Calculated properties

Q: What does OFR2 give for a neutral manganese-on-silicon antisite in Mn2WSi (P4/mmm) (32-atom cell) (remark: doubtful: the moment doesn't fit the electron count, so bands are partly filled on this k-mesh)?
A: The total magnetic moment per cell is 1.819 μB and the maximum spin magnetic moment on a single atom is 2.235 μB.